First-principles data

InLaRh (No. 11)
functional: r2SCAN meta-GGA
Rh–In nearest-neighbor distance: 2.77 Å
La–Rh nearest-neighbor distance: 2.89 Å

Ruddlesden-Popper Ca2LaMn2O7 (No. 139)
functional: r2SCAN+U
Mn–O nearest-neighbor distance: 1.87 Å
Ca–O nearest-neighbor distance: 2.23 Å
La–O nearest-neighbor distance: 2.68 Å

C10H10N2O8S2Zn (P-1)
functional: r2SCAN+rVV10
N–H nearest-neighbor distance: 1.05 Å
H–C nearest-neighbor distance: 1.08 Å
C–C nearest-neighbor distance: 1.37 Å
O–S nearest-neighbor distance: 1.45 Å
Zn–O nearest-neighbor distance: 1.95 Å

Ga5Rh (No. 140)
functional: r2SCAN meta-GGA
Rh–Ga nearest-neighbor distance: 2.40 Å

In3LaY12 (No. 123)
functional: r2SCAN meta-GGA
Y–Y nearest-neighbor distance: 3.44 Å
Y–In nearest-neighbor distance: 3.45 Å
La–Y nearest-neighbor distance: 3.51 Å

AcS8Tl2 (No. 12)
functional: r2SCAN+rVV10
S–S nearest-neighbor distance: 2.03 Å
Ac–S nearest-neighbor distance: 3.07 Å
Tl–S nearest-neighbor distance: 3.09 Å

GeInY3 (No. 42)
functional: r2SCAN meta-GGA
Y–Ge nearest-neighbor distance: 2.90 Å
In–In nearest-neighbor distance: 2.94 Å
Y–In nearest-neighbor distance: 3.02 Å

BaCa4Te5 (No. 12)
functional: r2SCAN+rVV10
Ca–Te nearest-neighbor distance: 3.15 Å
Ba–Te nearest-neighbor distance: 3.38 Å

SmRh6Ge4 (P-6m2)
functional: r2SCAN meta-GGA
Rh–Ge nearest-neighbor distance: 2.46 Å
Sm–Ge nearest-neighbor distance: 3.11 Å

Mn2Sc2Zn15 (No. 166)
functional: r2SCAN meta-GGA
Zn–Zn nearest-neighbor distance: 2.51 Å
Mn–Mn nearest-neighbor distance: 2.53 Å
Sc–Zn nearest-neighbor distance: 3.09 Å

AlMgS7Y3 (No. 173)
functional: r2SCAN meta-GGA
Al–S nearest-neighbor distance: 2.24 Å
Mg–S nearest-neighbor distance: 2.52 Å
Y–S nearest-neighbor distance: 2.75 Å

Al5IrPd4 (No. 123)
functional: r2SCAN meta-GGA
Ir–Al nearest-neighbor distance: 2.61 Å
Pd–Al nearest-neighbor distance: 2.63 Å